First-principles data

When orthorhombic HfY3P4 (Cmmm) is calculated with DFT-r2SCAN, the mean Bader charge (Y) is 1.81 e, the mean Bader charge (Hf) is 1.93 e and the mean Bader charge (P) is -1.84 e.
We ran DFT-HSE06 on cubic GaLiK2F6 (Fm-3m) and found that its theoretical band gap is 9.0 eV.
We ran DFT-r2SCAN on cubic Y3NaF10 (Fm-3m) and found that its distance to the next valence band is 0.00 eV.
When orthorhombic TlCs2Br5 (Pnma) is calculated with r2SCAN+rVV10, the electron density of states mass is 0.60 m_e, the effective density of conduction states at 300 K is 1.2e+19 per cm³, the distance to the next conduction band is 0.00 eV, the hole mass is 1.7 m_e, the hole density of states mass is 4.9 m_e and the effective density of valence states at 300 K is 2.8e+20 per cm³.